Calculated properties

reduced-density amorphous InGaZnO4 (ρ = 4.75 g cm⁻³), In atom (bonded to 5 O at 2.06 to 2.20 Å), defect-free, quenched sample 5 by r2SCAN with semicore states (remark: such values missed their lab check, which had only other elements; a learned potential made the glass; the sign means little, as η is near 1) => ¹¹⁵In nuclear quadrupole coupling constant (C_Q) 196 MHz
a-In–Ga–Zn–O with cation ratio In:Ga:Zn = 2:1:3, In atom (bonded to 6 O; 3.31 Å from the defect) at an O vacancy holding one H (charge +1; as H on metal; the missing O was bonded to 2 In and 1 Zn; nearest metals Zn at 1.8 Å, In at 2.0 Å, In at 2.3 Å, In at 3.3 Å and Zn at 3.5 Å) by HSE06 on r2SCAN geometries (remark: such values missed their lab check, which had only other elements; a learned potential made the glass) => ¹¹⁵In nuclear quadrupole coupling constant (C_Q) -224 MHz
a-In–Ga–Zn–O with cation ratio In:Ga:Zn = 3:1:2, In atom (neighbours O at 2.10, 2.20, 2.23, 2.24 and 2.25 Å; H at 1.96 Å; nearest metal Zn at 3.08 Å; 1.96 Å from the defect) at an O vacancy holding one H (charge -1; as H on metal; the missing O was bonded to 3 In; nearest metals In at 1.5 Å, In at 2.2 Å, Ga at 2.5 Å, In at 2.7 Å and In at 3.5 Å) by HSE06 on r2SCAN geometries (remark: such values missed their lab check, which had only other elements; a learned potential made the glass; it may ionize in a larger cell; metals trap two of the electrons, and in HSE06 such forms are almost never as stable as charge +1; includes a lasting rearrangement of the glass) => ¹¹⁵In nuclear quadrupole coupling constant (C_Q) -167 MHz, electric field gradient asymmetry parameter 0.37
a-In–Ga–Zn–O with cation ratio In:Ga:Zn = 3:2:1, In atom (with a share of the trapped electrons; neighbours O at 2.07, 2.18, 2.22, 2.31 and 2.48 Å; nearest metal In at 2.87 Å; 4.16 Å from the defect) at interstitial H (charge -1; as a hydroxyl; nearest metals Zn at 2.5 Å, Ga at 2.5 Å, In at 2.7 Å, In at 2.8 Å and Ga at 3.0 Å) by LAK on r2SCAN geometries (remark: such values missed their lab check, which had only other elements; a learned potential made the glass; metals trap two of the electrons, and in HSE06 such forms are almost never as stable as charge +1) => ¹¹⁵In nuclear quadrupole coupling constant (C_Q) -280 MHz, electric field gradient asymmetry parameter 0.74